First-principles data

initially bare Cu(111), after adsorbing 9.1 Cl per nm² (0.66 nm² cell) was studied in RPBE//r2SCAN+rVV10 (remark: r2SCAN+rVV10 missed its lab check on level shifts), where its E_vac − EF equals 5.66 eV and its change in work function from the unmodified surface equals 1.00 eV.
CH₃O adsorbed on Al-terminated θ-CuAl₂(001) (surface cell area 1.46 nm²) was studied in rev-vdW-DF2 (remark: the surface itself rearranges), where its work function at a coverage of 5.5 per nm² equals 2.52 eV, its mean Bader partial charge summed over each adsorbate, at 5.5 adsorbates per square nanometer equals -0.96 e and its work function at a coverage of 8.2 per nm² equals 1.90 eV.
Within RPBE on rescaled r2SCAN geometries, a freestanding (001) thin film (t = 0.84 nm) of nickel monosilicide (NiSi) [No. 62] (12 atomic planes, both surfaces ending in Si 0.59 Å above the adjacent Ni plane as cut, ordered O overlayer adsorbed on the upper surface at a coverage of 5.9 atoms nm⁻²) (remark: this method missed its lab check on elements' work functions) is found to have a work function Φ averaged over both faces of 4.82 eV.
Within r2SCAN+rVV10, an inhibitor layer of butylphosphonic acid (bound by BuPO3H2 → PC4H10O3* + H*) on clean C54-TiSi₂(001) (A = 1.57 nm², θ = 0.6 molecules nm⁻²) (remark: sensitive to the site; the slab has a lower form) is found to have a work function φ of 3.42 eV.
Within RPBE on rescaled r2SCAN geometries, a free-standing 0.64 nm thick (0001) film of Ru [P63/mmc] (3 atomic layers, with 7.9 N atoms/nm² adsorbed in an ordered layer on the top face) (remark: this method missed its lab check on elements' work functions) is found to have a work function Φ averaged over both faces of 5.27 eV.
one V atom on free-standing graphene with a divacancy whose 4 rim atoms are replaced by N (where it lands, in a periodic sheet of 70 atoms) was studied in r2SCAN+rVV10, where its work function on the side with the atom equals 4.10 eV.
an adlayer of O* on ScSi(010) (Sc/Si termination, c < a < b) (surface cell area 1.16 nm²) was studied in rev-vdW-DF2 (remark: the surface itself rearranges), where its work function at a coverage of 13.8 per nm² equals 5.06 eV and its mean Bader partial charge summed over each adsorbate, at 13.8 adsorbates per square nanometer equals -1.42 e.
Within rev-vdW-DF2, an adlayer of NH on Pt(111) (1.29 nm² cell) (remark: the surface itself rearranges; at best metastable in rev-vdW-DF2; lies above a mixture of thinner and denser layers in rev-vdW-DF2) is found to have a work function at a coverage of 12.4 per nm² of 2.86 eV and a mean Bader partial charge summed over each adsorbate, at 12.4 adsorbates per square nanometer of -0.50 e.
N/Ni(100) with 12.5 N atoms nm⁻² adsorbed on the originally clean surface (0.96 nm² surface cell) was studied in r2SCAN+rVV10 (remark: a lower structure may exist; a rebuilt layer, which a real surface needn't reach; its electronic state is in doubt; the slab may be too thin; this method missed its lab check on level shifts), where its E_vac − EF equals 4.89 eV and its change in work function from the unmodified surface equals -0.17 eV.
Within RPBE//r2SCAN+rVV10, initially bare Ir(111), after adsorbing 5.2 N per nm² (0.76 nm² cell) (remark: r2SCAN+rVV10 missed its lab check on level shifts) is found to have an E_vac − EF of 5.72 eV and a change in work function from the unmodified surface of 0.36 eV.
Within rev-vdW-DF2, CO* on Mo(110) (surface cell area 1.12 nm²) (remark: a forced packing, past saturation; lies above a mixture of thinner and denser layers in rev-vdW-DF2) is found to have a work function at a coverage of 15.2 per nm² of 6.94 eV and a mean Bader partial charge summed over each adsorbate, at 15.2 adsorbates per square nanometer of -0.35 e.
Within r2SCAN+rVV10, one Y atom on freestanding graphene with a single C vacancy surrounded by 3 substitutional N atoms in place of its rim atoms (adsorption configuration, supercell of 71 atoms excluding the adatom) is found to have a work function on the side with the atom of 3.51 eV.
Within rev-vdW-DF2, an adlayer of CO on Al/Ni-terminated NiAl(110) (0.94 nm² cell) is found to have a work function at a coverage of 8.5 per nm² of 5.56 eV, a mean Bader partial charge summed over each adsorbate, at 8.5 adsorbates per square nanometer of -0.25 e, a work function at a coverage of 9.6 per nm² of 5.57 eV, a mean Bader partial charge summed over each adsorbate, at 9.6 adsorbates per square nanometer of -0.28 e, a work function at a coverage of 10.7 per nm² of 5.58 eV and a mean Bader partial charge summed over each adsorbate, at 10.7 adsorbates per square nanometer of -0.30 e.
Within r2SCAN+rVV10, a coherent epitaxial Ag layer on a one-monolayer-thick MoS₂ sheet (1 ML thick) is found to have a work function, φ of 5.06 eV, a nearest-neighbor distance from the first layer to substrate S of 2.71 Å, a Bader partial charge per atom in the first layer of 0.06 e, a layer-resolved Hirshfeld spin moment per atom of the top layer, absolute value of 0.00 μ_B and a d-band center of the top layer relative to the Fermi level of -3.66 eV.
Within r2SCAN+rVV10, Co (0001), bare (1.47 nm² supercell) is found to have a work function φ of 5.10 eV.
Within PBEsol on rescaled r2SCAN geometries, a free-standing [110] nanowire (d = 0.46 nm) of aluminum (Al) [No. 225] (3-atom repeat unit) (remark: this method missed its lab check on elements' work functions) is found to have an electron work function of 4.48 eV.
an adsorbed layer of CH₃O on Al-terminated RuAl(100) (surface cell area 1.07 nm²) was studied in rev-vdW-DF2 (remark: the surface itself rearranges; at best metastable in rev-vdW-DF2; a forced packing, past saturation; may be far too high, as forms that rebuild the surface were set aside), where its work function at a coverage of 14.0 per nm² equals 3.26 eV, its mean Bader partial charge summed over each adsorbate, at 14.0 adsorbates per square nanometer equals -0.86 e, its work function at a coverage of 14.9 per nm² equals 3.19 eV and its mean Bader partial charge summed over each adsorbate, at 14.9 adsorbates per square nanometer equals -0.86 e.
Within DFT (PBEsol), a freestanding (110) thin film (t = 1.2 nm) of cobalt aluminide (CoAl) [No. 221] (slab of 6 atomic layers, ordered N adlayer (8.9 atoms/nm²) on the top surface) (remark: this method missed its lab check on elements' work functions; the adsorbed layer is unstable against desorbing as molecules) is found to have a work function Φ averaged over both faces of 5.24 eV.
an adlayer of N(CH3)2 on Si-terminated NiSi2(111) (1.15 nm² cell) was studied in rev-vdW-DF2, where its work function at a coverage of 0.9 per nm² equals 4.35 eV, its mean Bader partial charge summed over each adsorbate, at 0.9 adsorbates per square nanometer equals -0.71 e, its work function at a coverage of 1.7 per nm² equals 4.11 eV, its mean Bader partial charge summed over each adsorbate, at 1.7 adsorbates per square nanometer equals -0.72 e, its work function at a coverage of 2.6 per nm² equals 3.94 eV and its mean Bader partial charge summed over each adsorbate, at 2.6 adsorbates per square nanometer equals -0.73 e.
Within r2SCAN meta-GGA, a free-standing [101̄0] nanowire (d = 0.73 nm) of tantalum mononitride (TaN) [No. 187] (modeled as a periodic Ta₁₀N₁₀ cell of 20 atoms) (remark: this method missed its lab check on elements' work functions; magnetic here, unlike the bulk, perhaps spuriously; counted from a Fermi level inside its gap) is found to have an electron work function of 4.06 eV.
Within rev-vdW-DF2, CN* on Rh(111) (surface cell area 1.01 nm²) is found to have a work function at a coverage of 6.0 per nm² of 6.97 eV, a mean Bader partial charge summed over each adsorbate, at 6.0 adsorbates per square nanometer of -0.46 e, a work function at a coverage of 7.0 per nm² of 7.35 eV, a mean Bader partial charge summed over each adsorbate, at 7.0 adsorbates per square nanometer of -0.42 e, a work function at a coverage of 7.9 per nm² of 7.54 eV and a mean Bader partial charge summed over each adsorbate, at 7.9 adsorbates per square nanometer of -0.41 e.
Within r2SCAN+rVV10, one K adatom on free-standing graphene with a ring vacancy, i.e. six atoms of one hexagon missing (adsorption configuration, supercell of 66 atoms excluding the adatom) is found to have a work function on the side with the atom of 3.90 eV.
Within RPBE on rescaled r2SCAN geometries, a freestanding (110) thin film (t = 0.73 nm) of elemental silver (Ag) [No. 225] (5 ML thick) (remark: this method missed its lab check on elements' work functions) is found to have an electron work function of 3.99 eV.
Within rev-vdW-DF2, Al/Sc-terminated Al₃Sc(111) with an adlayer of Sc atoms (surface cell area 1.16 nm²) is found to have a work function at a coverage of 11.2 per nm² of 3.78 eV and a work function at a coverage of 13.8 per nm² of 3.94 eV.